Simulation summary

Formula, Symmetry, Case, Method, Remark, Result
PdCuAl₂ intermetallic, "P4/mmm, #123", "Pt on the Cu site, substituted fraction x = 1/8", r²SCAN+rVV10, -, DOS within ~0.4 eV of EF 0.206 states/eV per atom
TaNi₉Si₂ (tantalum nickel silicide), "P4/mmm, #123", "neutral Si-on-Ni antisite defect (site 3 of 4), periodic cell with 48 atoms", GGA-PBEsol, -, DOS within ~0.4 eV of EF 0.554 states/eV per atom
ZrWMo₂S₆Te₂, "Cm, #8", -, r²SCAN, -, DOS within ~0.4 eV of EF 0.409 states/eV per atom
Pd3Nb6S16Br2, P1, far pair, HISS, -, DOS within ~0.4 eV of EF 0.168 states/eV per atom
Ag₁₂AlSn₃ intermetallic, "P4/mmm, #123", -, v2-sregTM, doubtful, DOS within ~0.4 eV of EF 0.279 states/eV per atom
Fe14CoNi, I4/mmm, -, PBEsol+SOC, -, DOS within ~0.4 eV of EF 0.944 states/eV per atom; maximum site-projected spin moment 2.411 Bohr magnetons; maximum absolute site-resolved orbital moment m_orb 0.073 Bohr magnetons
PdAu₆Sn intermetallic, "P6̄m2, #187", "Sb on the Sn site, substituted fraction x = 1/6", GGA-PBEsol, -, DOS within ~0.4 eV of EF 0.329 states/eV per atom
PtNi₃Al₄ intermetallic, "I4/mmm, #139", -, HSE12, -, DOS within ~0.4 eV of EF 0.290 states/eV per atom
ordered Nb₂In₀.₅Ga₀.₅B, "P6̄m2, #187", -, r²SCAN, -, DOS within ~0.4 eV of EF 0.313 states/eV per atom
Co2CuSi2, P4/mbm, "Fe substituting for Co, 1 in 12", r²SCAN+rVV10, -, DOS within ~0.4 eV of EF 0.334 states/eV per atom
Ca₆RuO₈ (calcium ruthenium oxide), "I4/mmm, #139", "neutral interstitial H, periodic cell with 30 atoms", LDA, "doubtful: the average over energy may be far from the value at the Fermi level itself, and can even change the other way", DOS within ~0.4 eV of EF 0.288 states/eV per atom; spin polarization near EF -67.75 %
TaIrRhZn intermetallic, "I4̄m2, #119", -, r²SCAN+SOC, -, DOS within ~0.4 eV of EF 0.290 states/eV per atom